DFT results

HgIn2Se3 in C2/m, monoclinic | r2SCAN+rVV10 | average volume per atom: 31.3 Å3/atom
Ba16ZrSn7S32 in P1, triclinic | r2SCAN+rVV10 | density ρ: 4.28 g/cc | formation energy ΔEcp relative to the most competing phases: 12 meV per atom | atomization energy per atom: 4.68 eV per atom